Simulation summary

When tetragonal Be₂SnPbBi₄ in I4̄ is calculated with DFT (PBEsol), the V/N is 30.8 Å3/atom. We ran DFT (PBEsol) on monoclinic AlCu₅ in P2/m and found that its ⟨d⟩ from the Al site to its 12 NNs is 2.569 Å.